Computed values

Compound  Method  Result
Σ3(111) GB in Fe with co-segregated Sn and Ti  spin-polarised PBE  segregation energy -0.871 eV per solute; segregation energy of the least bound solute -0.518 eV; boundary expansion 1.44 Å
Hf-segregated Σ5(310) GB in Cu  Ours   (PBE)  segregation energy -1.47 eV per solute; embrittling potency -1.34 eV per solute; segregation energy of the least bound solute -1.47 eV; boundary expansion 1.10 Å
Hf-segregated Σ5(210) GB in Fe  VASP (PBEsol)  segregation energy -1.16 eV per solute; segregation energy of the least bound solute -1.16 eV; boundary expansion 1.06 Å
V Σ5(310) with C  PBE  segregation energy -1.52 eV per solute; embrittling potency -1.20 eV per solute; segregation energy of the least bound solute -1.52 eV; boundary expansion 0.234 Å
Hf-segregated Σ5(310) GB in Ir  Ours   (PBE)  segregation energy -1.56 eV per solute; embrittling potency -1.01 eV per solute; segregation energy of the least bound solute -1.56 eV; boundary expansion 1.08 Å
Fe Σ3(111) with Sn and Zn  VASP (PBEsol)  segregation energy -1.03 eV per solute; boundary expansion 1.26 Å
Σ3(111) Nb boundary containing C solute  Ours   (PBE)  segregation energy -0.412 eV per solute; embrittling potency -0.892 eV per solute; segregation energy of the least bound solute -0.412 eV; boundary expansion 0.236 Å
Σ3(111) GB in Fe with co-segregated B and W  Ours   (PBE)  segregation energy -1.16 eV per solute; embrittling potency -0.516 eV per solute; boundary expansion 0.953 Å